First-principles data

Q: What does r2SCAN give for a Zn atom (bonded to 5 O; 3.44 Å from the defect) at an O vacancy holding one H (charge +1; as H on metal; the missing O was bonded to 2 In and 1 Ga; nearest metals Ga at 1.9 Å, In at 2.0 Å, In at 2.4 Å, Ga at 3.3 Å and Zn at 3.4 Å) in a-InGaZnO₄ (cooling rate 3 K/ps) (remark: not checked against measurements; a learned potential made the glass; without the cell's charged background, about 0.2 eV higher per unit of positive charge; with the core hole its sign may differ)?
A: The Zn 1s BE shift (initial state only) vs. mean Zn BE of the defect-free film is 0.45 eV and the ΔEB(Zn 1s, initial state) with respect to the same site in the defect-free cell is 0.06 eV.